Computed values

According to r2SCAN, a GaNbGe(110) slab (Fdd2) (remark: on (110), with the saddle 0.21 eV below the gas) has a r²SCAN barrier height E_b for dissociative chemisorption of gaseous H₂ of 0 eV.
At the r2SCAN level, a CuGe₂As₃(001) slab (Cc) (remark: on the As side of (001), next to As) shows a r²SCAN barrier height E_b for dissociative chemisorption of gaseous H₂ of 0.449 eV, an energy of dissociatively adsorbed H₂ with adjacent fragments, using the r²SCAN functional of -1.03 eV and an E_TS for H₂ dissociation in r2SCAN of 0.45 eV.
According to r2SCAN, an Ir₄Cu₃O₁₂(310) slab (Im-3) (remark: on the second side of (310), with the saddle 0.05 eV below the gas) has a r²SCAN barrier height E_b for dissociative chemisorption of gaseous H₂ of 0 eV.
According to r2SCAN, a ZnFeMn₂N(100) slab (P4/mmm) (remark: on the MnZn side of (100), next to Mn) has a r²SCAN barrier height E_b for dissociative chemisorption of gaseous H₂ of 0.13 eV and an E_TS for H₂ dissociation in r2SCAN of 0.13 eV.
At the r2SCAN level, the (010) surface of monoclinic Cu2GeS3 (Cc) (remark: on (010), next to Ge and S) shows a r²SCAN barrier height E_b for dissociative chemisorption of gaseous H₂ of 0.938 eV, an energy of dissociatively adsorbed H₂ with adjacent fragments, using the r²SCAN functional of -0.34 eV and an E_TS for H₂ dissociation in r2SCAN of 0.94 eV.
According to r2SCAN, a Ga₄ZrC₄(0001) slab (P-3m1) (remark: on the Ga side of (0001), next to C and Ga) has a r²SCAN barrier height E_b for dissociative chemisorption of gaseous H₂ of 1.157 eV, an energy of dissociatively adsorbed H₂ with adjacent fragments, using the r²SCAN functional of 0.19 eV and an E_TS for H₂ dissociation in r2SCAN of 1.16 eV.
At the r2SCAN level, a Sn₂Au₇Cs₄(0001) slab (R-3m) (remark: on (0001), next to Au and Sn) shows a r²SCAN barrier height E_b for dissociative chemisorption of gaseous H₂ of 1.595 eV, an energy of dissociatively adsorbed H₂ with adjacent fragments, using the r²SCAN functional of 0.67 eV and an E_TS for H₂ dissociation in r2SCAN of 1.60 eV.
At the r2SCAN level, a Ga₇Sr₂Na(011) slab (C222) (remark: on (011), next to Ga, Na and Sr) shows a r²SCAN barrier height E_b for dissociative chemisorption of gaseous H₂ of 0.588 eV, an activation barrier E_a for H₂(ads) dissociation calculated with the r2SCAN functional of 0.68 eV, an E_TS for H₂ dissociation in r2SCAN of 0.59 eV and an energy of dissociatively adsorbed H₂ with adjacent fragments, using the r²SCAN functional of 0.26 eV.
At the r2SCAN level, a Sn₈Mn₁₁(100) slab (Pnma) (remark: on the Mn side of (100), nearest to Mn) shows a r²SCAN barrier height E_b for dissociative chemisorption of gaseous H₂ of 0.058 eV and an E_TS for H₂ dissociation in r2SCAN of 0.06 eV.
At the r2SCAN level, the (001) surface of KSn3As3 (Pnma) (remark: on (001), next to K and Sn) shows a r²SCAN barrier height E_b for dissociative chemisorption of gaseous H₂ of 1.469 eV and an E_TS for H₂ dissociation in r2SCAN of 1.47 eV.
At the r2SCAN level, a Ni₇Re₃(11-2) slab (C2/m) (remark: on (11−2), with the saddle 0.51 eV below the gas) shows a r²SCAN barrier height E_b for dissociative chemisorption of gaseous H₂ of 0 eV.
According to the study of a molecule's splitting in DFT (r²SCAN, on a path from the gas that only a learned potential relaxed), a WC-type vanadium mononitride(11-20) slab (P-6m2) (remark: on (11−20)) has a r²SCAN barrier height E_b for dissociative chemisorption of gaseous H₂ of 0 eV.
According to r2SCAN, an Al₂Zr₅C₃(0001) slab (R-3m) (remark: on the Zr side of (0001), nearest to Zr) has a r²SCAN barrier height E_b for dissociative chemisorption of gaseous H₂ of 0.123 eV.
According to r2SCAN, a Co₂Zr₃Sc(111) slab (Fd-3m) (remark: on the Zr3Co side of (111), with the saddle 0.30 eV below the gas) has a r²SCAN barrier height E_b for dissociative chemisorption of gaseous H₂ of 0 eV.
According to r2SCAN, an Al₂GeTe(110) slab (I-42d) (remark: on (110), nearest to Al and Ge) has a r²SCAN barrier height E_b for dissociative chemisorption of gaseous H₂ of 0.664 eV, an energy of dissociatively adsorbed H₂ with adjacent fragments, using the r²SCAN functional of -0.92 eV and an E_TS for H₂ dissociation in r2SCAN of 0.66 eV.
At the r2SCAN level, a CdSc₃C₂(0001) slab (P6₃/mmc) (remark: on the Sc side of (0001), nearest to Sc) shows a r²SCAN barrier height E_b for dissociative chemisorption of gaseous H₂ of 0.183 eV and an E_TS for H₂ dissociation in r2SCAN of 0.18 eV.